DFT results

crystal	symmetry	system	functional	remark	result
BiSbSe2Te	P-1	I_{Se} (next to 2 Bi and 1 Sb), 1 in 12	r2SCAN+D3(BJ)	-	cell length a 4.253 Å; b-axis length 7.288 Å; unit-cell parameter c 10.29 Å; ⟨d⟩ from the doped site to its 3 NNs 3.193 Å; relative change in volume per atom 2.904 %
YBi3Mo4N12	C2	-	hybrid DFT (HSE06)	-	calculated VBM–CBM gap 1.7 eV
HfZrCS	P6_3mc	Cl_{S}, 1 in 8	DFT (PBEsol)	-	mean density of states in a window of roughly ±0.4 eV centred on EF 0.246 states/eV per atom
Ru4Co3Ir5	C2	-	DFT (PBEsol)	-	mean density of states in a window of roughly ±0.4 eV centred on EF 1.095 states/eV per atom; electron spin polarization in an energy window around EF -3.30 %; maximum local spin moment 0.486 Bohr magnetons; ΔH_mix relative to RuCo2 (Immm) and RuIr2 (Immm) -2.263 meV per atom
SiO2	Cmc2_1	N_{O} (site 2 of 5), 1 in 16	hybrid DFT (HSE06)	-	cell length a 8.753 Å; b-axis length 10.25 Å; unit-cell parameter c 8.759 Å; ⟨d⟩ from the doped site to its 2 NNs 1.702 Å; relative change in volume per atom -0.158 %
Ir2CoNiRh2Al8	Imm2	-	HSE12s	-	cell volume per atom 14 A^3/atom
ZnGa2SiAs4	I-42m	Cd_{Ga}, 1 in 10	SG4	doubtful: it includes the strain energy of another functional's geometry	substitutional energy 1.2 eV
(110)-oriented Nb5Ru3 surface	P4/mmm	6.7 Å film	r2SCAN+SOC	-	work function φ 4.3 eV